Computed values

triclinic C23H45N3O3 (space group P1) by r2SCAN+rVV10 -> energy separation between the two highest valence bands 0.03 eV
tetragonal MgTiPd2Bi2 intermetallic (space group I-42d) by DFT (r2SCAN) -> energy separation between the two highest valence bands 0.05 eV
trigonal bismuth cadmium neptunium oxide BiCdNpO6 (space group P-31c) by DFT (r2SCAN) -> energy separation between the two highest valence bands 0.40 eV
Ti2CoRhSb2 (space group Pm) by DFT (r2SCAN) -> energy separation between the two highest valence bands 0.00 eV
triclinic C8H6CrO4 (space group P-1) by r2SCAN+rVV10 -> energy separation between the two highest valence bands 0.00 eV
monoclinic SrPb2O2Se (space group P2_1/m) by DFT (r2SCAN) -> energy separation between the two highest valence bands 0.00 eV
C9H12O3 (space group P-1) by r2SCAN+rVV10 -> energy separation between the two highest valence bands 0.11 eV
tetragonal zinc gallium aluminum selenide ZnGaAlSe4 (space group I-4) by DFT (r2SCAN) -> energy separation between the two highest valence bands 0.00 eV
C5H5AuClNO (space group P-1) by r2SCAN+rVV10 -> energy separation between the two highest valence bands 0.03 eV
tetragonal beryllium sulfide (space group P4_2/mnm) by DFT (r2SCAN) -> energy separation between the two highest valence bands 0.00 eV
C14H16F3NO2 (space group P-1) by r2SCAN+rVV10 -> energy separation between the two highest valence bands 0.01 eV
La2Al2GeS8 (space group Cmc21) by DFT (r2SCAN) -> energy separation between the two highest valence bands 0.33 eV
triclinic C4H14N2O16Se6Zn2 (space group P-1) by r2SCAN+rVV10 -> energy separation between the two highest valence bands 0.01 eV
orthorhombic strontium tin selenide SrSn4Se5 (space group Immm) by r2SCAN+rVV10 -> energy separation between the two highest valence bands 0.69 eV
tetragonal francium magnesium fluoride Fr3Mg2F7 (space group I4/mmm) by DFT (r2SCAN) -> energy separation between the two highest valence bands 0.00 eV
monoclinic NH4Sc(NH3)F4 (space group C2) by r2SCAN+rVV10 -> energy separation between the two highest valence bands 0.90 eV
orthorhombic indium sulfide (space group Imm2) by r2SCAN+rVV10 -> energy separation between the two highest valence bands 0.70 eV
RbLiWS4 (space group P21/m) by r2SCAN+rVV10 -> energy separation between the two highest valence bands 0.30 eV
monoclinic C16H16O2 (space group P2_1/c) by r2SCAN+rVV10 -> energy separation between the two highest valence bands 0.00 eV
orthorhombic calcium aluminum arsenide Ca5Al2As6 (space group Pbam) by DFT (r2SCAN) -> energy separation between the two highest valence bands 0.00 eV
Na2SrAl4Si4O16 (space group Iba2) by DFT (r2SCAN) -> energy separation between the two highest valence bands 0.00 eV
monoclinic potassium indium sulfide KIn5S8 (space group C2/m) by DFT (r2SCAN) -> energy separation between the two highest valence bands 0.05 eV
C7H8BiBr3Te (space group P21/c) by r2SCAN+rVV10 -> energy separation between the two highest valence bands 0.00 eV
Ba2Pa2O7 (space group Imma) by DFT (r2SCAN) -> energy separation between the two highest valence bands 0.04 eV